{"formula": "surface-hydroxylated m-HfO2(-111) (2.3 OH_t and 2.3 OH_br per nm²)", "case": "surface Hf atom (bonded to 6 O, and to Cl of the adsorbate; 1.6 Å below the adsorbate-free surface's top heavy atom) beside intact adsorbed MoO2Cl2, coverage 0.76 per nm²", "xc": "HSE06 ΔSCF on r²SCAN+rVV10 geometries", "remark": "its lab check passed, but had no case like this; less sure for a transition metal in a compound", "ΔE_B(Hf 4f7/2) relative to the substrate line [eV]": 0.20}
{"formula": "β-Si3N4(0001) with 6.0 NH2 and 6.0 NH per nm²", "case": "band of the symmetric C-H stretch of CH3 bonded to C (mixed with the symmetric C-H stretch of CH2 bonded to two C; one mode per cell) at the reacting site after the step N-H* + Si(nPr)Cl3 → N-Si(nPr)Cl2* + HCl, 1.5 nm² cell", "xc": "GGA-PBEsol", "remark": "not checked against measurements; the product may have lower forms; rough, from few k-points", "infrared intensity per cell, sum of the two in-plane polarizations [km/mol]": 29}
{"formula": "dicobalt hexacarbonyl tert-butylacetylene adsorbed on bare bixbyite In2O3(111)", "case": "coverage 0.56 per nm², intact", "xc": "r²SCAN+rVV10", "remark": "at best metastable, as a reacted form is lower in r2SCAN+rVV10; a bond of the surface opens", "shortest O_ads–In_surf bond distance [angstrom]": 2.14, "shortest C_ads–O_surf bond distance [angstrom]": 1.31, "largest Δd(Co-C) on adsorption [angstrom]": 0.178, "largest Δd(C-O) on adsorption [angstrom]": 0.123, "largest Co-Co bond length change upon adsorption [angstrom]": 0.093}
{"formula": "4-atom Ru cluster on TiN(111), with a full layer of O in the places of the next N, and H on one O in three", "xc": "r²SCAN+rVV10", "remark": "an idealized termination; this method missed its lab check; reactions weren't searched for, so a lower one may exist", "energy of a surface-bond-breaking form relative to the ground-state intact form [eV]": -1.12}
{"formula": "amorphous SiO2 surface with an OH density of 4.1 nm⁻²", "case": "reaction C4H10O3P* + H* → BuPO3H2 at a full inhibitor layer of butylphosphonic acid (bound by BuPO3H2 + OH* → PC4H10O3* + H2O; 3.4 per nm²), 1.45 nm² cell", "xc": "transition-state theory on HSE06-D3(BJ)//r²SCAN+rVV10", "remark": "r2SCAN+rVV10 missed its lab check on layers' densities and losses; one patch of a glass that a learned potential made; the slab has a lower form", "Arrhenius E_a,fwd at 250 °C [eV]": 2.27, "250 °C rate constant in the forward direction, as log10(k/s⁻¹)": -8.2}
{"formula": "the gas-phase dissociative ionization e⁻ + MgH(vinyl) → MgH + C2H3⁺ + 2 e⁻", "xc": "ωB97M-V//ωB97X-D3(BJ)", "remark": "not checked against measurements", "thermodynamic threshold (T = 0 K) [eV]": 11.59}
{"formula": "C-substituted Mo(100) (one host atom replaced in the top layer)", "case": "C relaxes off the site", "xc": "rev-vdW-DF2", "remark": "this method missed its lab check on pure metals; metastable, as the impurity lies lower away from the site", "E_sub (C from CH4(g) − 2 H2(g), Mo to Mo(s)) [eV]": 0.86, "E_seg (vs. equivalent site 4.6 Å deep, negative when this site is preferred) [eV]": -2.75}
{"formula": "gaseous Mo(NtBu)2Cl⁻", "case": "singlet, anion of: bis(tert-butylimido)chloromolybdenum", "xc": "ωB97X-D3(BJ)", "vibrational zero-point energy [eV]": 6.915}
{"formula": "anatase TiO2 supercell of 16 formula units with 1 Ga and 1 Ta substituting for Ti", "case": "lowest arrangement found, stress-free, space group Pmm2, the ideal anatase cell's axes a ≤ b", "xc": "LDA", "remark": "not checked against measurements", "lattice parameter along the a axis [angstrom]": 3.745, "lattice parameter b [angstrom]": 3.747, "c-axis length [angstrom]": 9.541, "V_cell/Z [Å^3]": 33.47}
{"formula": "rutile (101) TiO2/GeO2 SL", "case": "2 and 1 cation planes in turn, stress-free, space group P21/c, the ideal rutile cell's axes", "xc": "LDA", "remark": "the same calculation in PBEsol on the r2SCAN+rVV10 structure missed its lab check", "electronic dielectric constant along a": 5.95, "electronic dielectric constant ε_∞ along b": 6.11, "ε_∞ along c": 7.00}
{"formula": "bare Al(111) slab", "case": "surface Al atom (bonded to H and 6 Al; 0.4 Å above the adsorbate-free surface's top heavy atom) beside reacted HCl (split into Cl (on Al) and H (on Al)), coverage 0.91 per nm²", "xc": "RPBE ΔSCF on r²SCAN+rVV10 geometries", "remark": "its lab check passed, but had no case like this; other products may be lower", "Al 2p3/2 core-level binding energy relative to E_F (calibrated against one experimental peak) [eV]": 72.46, "ΔE_B(Al 2p3/2) relative to the substrate line [eV]": -0.19}
{"formula": "wurtzite ZnO", "case": "Pt replacing Zn, charge +1, spin 1/2, about Cs symmetry, nucleus: O with 4 Zn at 1.98 to 1.99 Å, 3.4 Å from the atom with the most spin", "xc": "r²SCAN on HSE06 geometries", "remark": "in a test radical the isotropic part was over 25% off the all-electron value", "¹⁷O Fermi contact term [MHz]": -15.2, "¹⁷O anisotropic hfi parameter (A∥ − a)/2 [MHz]": -2.58}
{"formula": "amorphous mixed oxide of indium, gallium and zinc in the atomic proportions 2:1:2", "case": "Zn atom (neighbours O at 1.92, 1.94 and 1.96 Å; H at 1.72 Å; nearest metal Zn at 2.87 Å; 1.72 Å from the defect) at an O vacancy holding one H (charge +1; as H on metal; the missing O was bonded to 2 In and 2 Zn; nearest metals Zn at 1.8 Å, Zn at 1.9 Å, In at 2.2 Å, In at 2.6 Å and Ga at 3.4 Å)", "xc": "r²SCAN ΔSCF", "remark": "not checked against measurements; a learned potential made the glass; without the cell's charged background, about 0.2 eV higher per unit of positive charge", "core-electron binding energy shift ΔCEBE of Zn 2p from the Zn mean in the defect-free film [eV]": 0.40}
{"formula": "Ru", "sg": "P63/mmc", "case": "N diffusing interstitially, in the fastest direction, along [001], under 1 bar of N2, as if the solution stayed dilute and no compound formed", "xc": "r²SCAN+rVV10 + harmonic transition-state theory on rescaled r²SCAN geometries and vibrations", "remark": "the same calculation in r2SCAN missed its lab check on diffusivities", "base-10 logarithm of the permeability in atoms per meter per second at 100 °C": -19.6, "base-10 logarithm of the permeability in atoms per meter per second at 400 °C": -2.9, "base-10 logarithm of the permeability in atoms per meter per second at 800 °C": 4.9}
{"formula": "Si2N2O", "sg": "Cmc21", "case": "interstitial Sn atom, in the lowest form on its migration path", "xc": "HSE", "remark": "not checked against measurements", "min eig(P_ij), elastic dipole tensor, q = +2, E_F − E_VBM = 0 (positive for expansion) [eV]": 1.9, "P_2 (principal elastic dipole components ordered P_1 ≤ P_2 ≤ P_3, positive = expansive), q = +2, E_F = E_VBM [eV]": 2.8, "largest elastic dipole eigenvalue at charge +2, Fermi energy at the valence-band maximum (positive if the lattice expands) [eV]": 10.8}
{"formula": "clean NiSi(010) slab (Miller indices referred to the Pnma cell with b shortest)", "case": "surface Si atom (bonded to 4 Ni and Si, and to S of the adsorbate; 0.1 Å above the adsorbate-free surface's top heavy atom) beside reacted SOCl2 (split into OS (on Ni and Si) and 2 × Cl (on Si)), coverage 0.89 per nm²", "xc": "r²SCAN on r²SCAN+rVV10 geometries", "remark": "the thin slab distorts; the surface is metastable, as it has a lower form; other products may be lower", "Bader atomic charge q(Si) in the electronic ground state [e]": 0.69, "Bader charge on Si in the core-hole state, including the charge of the hole [e]": -0.21}